acid hydrolysis of the Si-O bond in the silicon oxynitride cluster model Si(OSiH3)2(NH2)-OSiH3 by aqueous H3O⁺, with 3 extra explicit water molecules and 1 M etchant, via an associative route; r²SCAN-D4/SMD//B3LYP-D4 (remark: this method missed its lab check); Δ‡G at 25 °C (greatest increase from the reactants or any preceding local minimum) 26.3 kJ/mol; log10 k (Eyring, per bond, k in s⁻¹, 25 °C, 1 M etchant) 8.2
lone zinc atom on a free-standing one-layer 1T-PtSe2 membrane with two Se vacancies, one in each face and as near each other as possible; rev-vdW-DF2 on r²SCAN+rVV10 geometries (remark: the same calculation in r2SCAN+rVV10 missed its lab check); binding strength at the deepest site, measured from the isolated atom (positive if bound) 1.58 eV; ΔETS for atom permeation, referenced to the gas-phase atom -0.91 eV; energy change from an adatom on the pristine sheet to the most stable site -1.60 eV; energy of the penetration transition state referenced to the adatom on the pristine sheet -0.93 eV